DFT results

At the r²SCAN+rVV10 level, the band of the bend of OH bonded to Si (the higher in wavenumber of 2 such; one mode per cell) at the reacting site after the step O-HfCl3* + N2H4 → O-HfCl2(NHNH2)* + HCl (earlier: HfCl4 binds at O-H and loses Cl as HCl) on α-cristobalite SiO2(101) with 4.9 single silanols per nm² (1.6 nm² cell) (remark: not checked against measurements; the product may have lower forms) shows an infrared intensity per cell for polarization perpendicular to the surface of 0.3 km/mol.